First-principles data

Ba5CrN5 (C2/m), La substituting for Ba (site 2 of 4), 1 in 20 by PBEsol (remark: doubtful: the moment doesn't fit the electron count, so bands are partly filled on this k-mesh) -> total spin moment ms of the cell 0.780 μB, maximum local spin moment 0.031 μB